Simulation summary

MS1 gives ordered ScAl$_{0.5}$In$_{0.5}$S$_3$ (Cm, #8) (on the lattice of Sc2AlInSe6) a computed direct band gap of 1.900 eV.